Simulation summary

Nb6MoPd intermetallic (space group No. 65); r2SCAN; a: 6.487 Å; unit-cell parameter b: 12.96 Å; length of lattice vector c: 3.287 Å; mass density: 9.128 g/cm^3; average nearest-neighbor distance ⟨dNN⟩: 2.802 Å; minimum first-shell coordination distance d_min of Nb: 2.783 Å
Ga4Al4Te3SeS4 (space group No. 156); HSE06+D3; a: 7.583 Å; length of lattice vector c: 8.319 Å; mass density: 3.916 g/cm^3; average nearest-neighbor distance ⟨dNN⟩: 2.437 Å; minimum first-shell coordination distance d_min of Te: 2.595 Å; largest Te–ligand distance in the first coordination shell: 2.609 Å
Li4CrFe3O8 (space group P2/m), -0.8% biaxial strain in the (001) plane; r2SCAN; a: 5.044 Å; unit-cell parameter b: 5.824 Å; length of lattice vector c: 5.114 Å; mass density: 4.393 g/cm^3; average nearest-neighbor distance ⟨dNN⟩: 2.037 Å; minimum first-shell coordination distance d_min of Li: 2.109 Å
Ba2PbTe3 (space group P-3m1), -1% biaxial strain in the (0001) plane; HSE06; a: 4.811 Å; length of lattice vector c: 12.01 Å; mass density: 5.962 g/cm^3; average nearest-neighbor distance ⟨dNN⟩: 3.399 Å; minimum first-shell coordination distance d_min of Te: 3.318 Å; largest Te–ligand distance in the first coordination shell: 3.480 Å